sapphire (aluminum oxide), complex formed by substitutional magnesium on the aluminum site and substitutional germanium on the aluminum site (MgAl–GeAl), charge +1, spin 1/2, about C1 symmetry, nucleus: O with 4 Al at 1.87 to 2.03 Å, 2.56 Å from the atom with the most spin; DFT-HSE06 (remark: HSE06, which gave the structure, may spread the hole too far); ¹⁷O A_iso: -13.3 MHz; electron–nuclear dipolar coupling constant T for ¹⁷O (A∥ = A_iso + 2T): -20.2 MHz; spin-up minus spin-down electron count in the atom's Voronoi cell: 0.116 electrons; PAW-sphere s spin population of the atom: 0.003 electrons; local p-channel spin population (PAW-sphere projection): 0.103 electrons
Se-substituted 3C-SiC (F-43m) at a doping level of 3.0×10²¹ atoms/cm³ (6.25% of C lattice positions), neutral dopants on a regular lattice, r2SCAN cell of the dopant-free crystal, SOC off; LAK on r2SCAN geometries (remark: the same calculation in HSE06 missed its lab check); optical mass for the same number of electrons added to the frozen bands of the undoped host: 0.470 m0; unscreened plasma energy Ep for an equal density of conduction electrons in the frozen band structure of the undoped crystal: 4.21 eV